Computed values

Compound & Case & Functional & Remark & Infrared intensity I$_⊥$ (per cell, field perpendicular to the surface plane) [km/mol] \\
\hline
pristine Si(001)(2×1) & band of the bend of SiH bonded to three Si (2 modes per cell) at the reacting site after the step BH3(g) → BH2* + H* (at neighbouring atoms of two dimers in one row (bare Si and bare Ge)), 2.4 nm² cell & r²SCAN+rVV10 & not checked against measurements; this method's intensities are noisy on Si and Ge, and weak ones by twofold or more; the product may have lower forms & 0.0 \\
hydroxylated α-cristobalite SiO$_2$(101) (single silanols, 4.9 OH/nm²) & band of the Si-O stretch of OH bonded to Si (mixed with the motion of the slab's own bonds; 2 modes per cell) at the reacting site after the step O-MoCl4* + H2O → O-MoCl3(OH)* + HCl (earlier: MoCl5 binds at O-H and loses Cl as HCl), 1.6 nm² cell & PBEsol & not checked against measurements; the product may have lower forms & 19 \\